Task: estimate the GFN1-xTB (tight binding) result for NiSi2 [Fm-3m, cubic].
Answer: lowest optical-branch frequency at the BZ center (negative for an imaginary mode) 175.4 cm⁻¹

Task: estimate the LDA result for Cs2Cd2AsBi [P4mm].
Answer: lowest optical-branch frequency at the BZ center (negative for an imaginary mode) 38.71 cm⁻¹

Q: What does MACE-MPA-0 (machine-learned potential) give for Mn7Ru [I4/mmm, tetragonal] (remark: not the ground state)?
A: The lowest optical-branch frequency at the BZ center (negative for an imaginary mode) is 90.19 cm⁻¹.

Q: What does SevenNet-l3i5 (machine-learned potential) give for Ag2ScAlO4 [R-3m]?
A: The lowest optical-branch frequency at the BZ center (negative for an imaginary mode) is 21.33 cm⁻¹.